DFT results

formula  space group  functional  remark  net magnetic moment [μB/atom]
Cu13Ti5Te11Se5  P1  r²SCAN+rVV10  the magnetic order is undecided  0.03
IrPTe  P213  r2SCAN  -  0.00
Ca3Pt2Zn2P4  P-3m1  r2SCAN  -  0.00
LiCa3TaN4  P-1  PBE  -  0.00
ZnHf(BO3)2  P-31c  PBE  -  0.00
MnHg  Pnma  PBE  -  0.00
VReBr6  P42/m  r²SCAN+U+rVV10  -  0.00
Cs4Pd2Sn9  I4  PBE  -  0.00
half-Heusler lithium zinc arsenide  F-43m  PBE  -  0.00
Ba2AsO  C2/m  r2SCAN  -  0.00
Mn3NTe  Pm-3m  r2SCAN  -  0.00
CaAuP  F-43m  r2SCAN  -  0.00
Sn5Sb2Te8  P-3m1  r²SCAN+rVV10  -  0.00
Re2BeSi3  C2  r2SCAN  -  0.00
Li2Mn2(SO4)3  Cm  r²SCAN+U  -  0.00
Ca6Ti6GeF40  C2/m  HSE06  -  0.00